DFT-r2SCAN gives Pb2Cu5O8 (#44) a maximum atomic magnetic moment μ_max of 0.58 μB and a spontaneous magnetization of 0.06 T.
r2SCAN+rVV10 gives EuClF (P4/nmm) (remark: the magnetic order is undecided) a maximum atomic magnetic moment μ_max of 6.76 μB, a spontaneous magnetization of 1.43 T and a min(E_non-FM) − E_FM of 0.0 meV per magnetic atom.
DFT-r2SCAN gives Bi2CoMnO6 (#15) a maximum atomic magnetic moment μ_max of 2.59 μB, a spontaneous magnetization of 0.00 T and a min(E_non-FM) − E_FM of -2 meV per magnetic atom.
r2SCAN+rVV10 gives FeCoPt2 (R-3m) a maximum atomic magnetic moment μ_max of 3.16 μB, a spontaneous magnetization of 1.20 T, an abs(P(E_F)) of 62 % and a min(E_non-FM) − E_FM of 42 meV per magnetic atom.
DFT-r2SCAN predicts that Ca4U2O9 (#165) has a maximum atomic magnetic moment μ_max of 0.88 μB and a min(E_non-FM) − E_FM of -1 meV per magnetic atom.
r2SCAN+U+rVV10 predicts that LiVCl3 (#12) has a maximum atomic magnetic moment μ_max of 2.48 μB, a spontaneous magnetization of 0.00 T and a min(E_non-FM) − E_FM of -10 meV per magnetic atom.
r2SCAN+U gives Fe5F12 (#65) (remark: the magnetic order is undecided) a maximum atomic magnetic moment μ_max of 4.03 μB, a spontaneous magnetization of 0.32 T and a min(E_non-FM) − E_FM of -36 meV per magnetic atom.
DFT-r2SCAN gives Mg2NiRu3Sn2 (#115) (remark: the magnetic order is undecided) a maximum atomic magnetic moment μ_max of 0.22 μB, a spontaneous magnetization of 0.03 T, an abs(P(E_F)) of 4 % and a min(E_non-FM) − E_FM of 2 meV per magnetic atom.